Simulation summary

[rev-vdW-DF2 on r²SCAN+rVV10 geometries] TiSi2O6 (amorphous), one Xe atom, at one cell's bottleneck, in a ring of 2 Ti, 5 Si and 7 O atoms, centred 1.53 Å from the nearest atom of the undisturbed glass, closest contact Xe to Ti 2.74 Å (remark: not checked against measurements; a learned potential made the glass; bonds of the glass change): bottleneck energy of the easiest permeation path through the glass, relative to the permeant in vacuum = 2.57 eV, percolation barrier for diffusion through the glass, measured from the deepest site = 2.85 eV
[PBE0-D3(BJ) on r²SCAN+rVV10 geometries] amorphous Hf2Si2O5N2, one H2O molecule, at one cell's bottleneck, centred 1.18 Å from the nearest atom of the undisturbed glass, closest contact H to O 1.79 Å (remark: not checked against measurements; a learned potential made the glass; bonds of the glass change; for the intact gas, which may also react with the glass; the gas reacts beyond the saddle): bottleneck energy of the easiest permeation path through the glass, relative to the permeant in vacuum = 2.28 eV, percolation barrier for diffusion through the glass, measured from the deepest site = 3.11 eV
[rev-vdW-DF2 on r²SCAN+rVV10 geometries] amorphous Sc2O3, one H2 molecule, at one cell's bottleneck, in a ring of 4 Sc and 4 O atoms, centred 1.71 Å from the nearest atom of the undisturbed glass, closest contact H to O 1.76 Å (remark: not checked against measurements; a learned potential made the glass; for the intact gas, which may also react with the glass): bottleneck energy of the easiest permeation path through the glass, relative to the permeant in vacuum = 1.85 eV, percolation barrier for diffusion through the glass, measured from the deepest site = 1.28 eV
[r²SCAN+rVV10] amorphous GeSe2, one H2 molecule, at one cell's bottleneck, centred 2.59 Å from the nearest atom of the undisturbed glass, closest contact H to Se 2.77 Å (remark: not checked against measurements; a learned potential made the glass): bottleneck energy of the easiest permeation path through the glass, relative to the permeant in vacuum = 0.30 eV, percolation barrier for diffusion through the glass, measured from the deepest site = 0.42 eV, zero-point energy correction to the permeation barrier = 0.09 eV
[PBE0-D3(BJ) on r²SCAN+rVV10 geometries] amorphous ZrSiO4, one N2 molecule, at one cell's bottleneck, in a ring of 2 Zr, 3 Si and 5 O atoms, centred 1.85 Å from the nearest atom of the undisturbed glass, closest contact N to O 2.26 Å (remark: not checked against measurements; a learned potential made the glass): bottleneck energy of the easiest permeation path through the glass, relative to the permeant in vacuum = 2.92 eV, percolation barrier for diffusion through the glass, measured from the deepest site = 2.63 eV
[rev-vdW-DF2 on r²SCAN+rVV10 geometries] amorphous La2Si2O7, one Ar atom, at one cell's bottleneck, in a ring of 2 La, 2 Si and 4 O atoms, centred 1.89 Å from the nearest atom of the undisturbed glass, closest contact Ar to O 2.49 Å (remark: not checked against measurements; a learned potential made the glass; bonds of the glass change): bottleneck energy of the easiest permeation path through the glass, relative to the permeant in vacuum = 2.86 eV, percolation barrier for diffusion through the glass, measured from the deepest site = 2.41 eV
[rev-vdW-DF2 on r²SCAN+rVV10 geometries] As2Se3 (amorphous), one N2 molecule, at one cell's bottleneck, centred 2.36 Å from the nearest atom of the undisturbed glass, closest contact N to Se 2.76 Å (remark: not checked against measurements; a learned potential made the glass; one of the path's saddles is unconfirmed, so the barrier may be too low; a lower path may be missing): bottleneck energy of the easiest permeation path through the glass, relative to the permeant in vacuum = 0.99 eV, percolation barrier for diffusion through the glass, measured from the deepest site = 1.09 eV
[PBE0-D3(BJ) on r²SCAN+rVV10 geometries] Y2O3 (amorphous), one triplet O2 molecule, at one cell's bottleneck, centred 1.78 Å from the nearest atom of the undisturbed glass, closest contact O to O 2.12 Å (remark: not checked against measurements; a learned potential made the glass; bonds of the glass change; the search can miss sites where the gas takes an electron or reacts; for the intact gas, which may also react with the glass; the gas reacts beyond the saddle; the gas is partly an ion, which semilocal DFT favours; some of the gas's spin passes to the glass; a lower path may be missing; the top is approximate, as no saddle converged): bottleneck energy of the easiest permeation path through the glass, relative to the permeant in vacuum = 3.49 eV
[r²SCAN+rVV10] MgSiO3 (amorphous), one Ne atom, at one cell's bottleneck, in a ring of 2 Mg, 3 Si and 5 O atoms, centred 2.03 Å from the nearest atom of the undisturbed glass, closest contact Ne to O 2.31 Å (remark: not checked against measurements; a learned potential made the glass; bonds of the glass change): bottleneck energy of the easiest permeation path through the glass, relative to the permeant in vacuum = 1.30 eV, percolation barrier for diffusion through the glass, measured from the deepest site = 1.35 eV, zero-point energy correction to the permeation barrier = 0.04 eV
[PBE0-D3(BJ) on r²SCAN+rVV10 geometries] amorphous GeO2, one H2 molecule, at one cell's bottleneck, in a ring of 9 Ge and 9 O atoms, centred 2 Å from the nearest atom of the undisturbed glass, closest contact H to O 2.09 Å (remark: not checked against measurements; a learned potential made the glass): bottleneck energy of the easiest permeation path through the glass, relative to the permeant in vacuum = 0.54 eV, percolation barrier for diffusion through the glass, measured from the deepest site = 0.71 eV
[PBE0-D3(BJ) on r²SCAN+rVV10 geometries] boron-doped amorphous silica (4 B per 15 Si, Si30B8O72 supercell), one H2O molecule, at one cell's bottleneck, centred 2.09 Å from the nearest atom of the undisturbed glass, closest contact H to O 1.78 Å (remark: not checked against measurements; the glass is a bond-switching model; what the saddle joins is unconfirmed; the barrier is only a lower bound for its path; a lower path may be missing): bottleneck energy of the easiest permeation path through the glass, relative to the permeant in vacuum = 0.19 eV, percolation barrier for diffusion through the glass, measured from the deepest site = 0.65 eV
[r²SCAN on r²SCAN+rVV10 geometries] SnO2 (amorphous), one Kr atom (remark: not checked against measurements; a learned potential made the glass; in some cells a lower path may be missing, or what the saddle joins is unconfirmed, or one of the path's saddles is unconfirmed, so the barrier may be too low, or the top is approximate, as no saddle converged): median Ea for permeation (highest transition state on the easiest route through the glass vs. the free gas, n = 5 cells) = 6.38 eV, median diffusion activation energy ED (5 cells, maximum along the most favourable pathway through the glass, measured from the most stable site) = 3.57 eV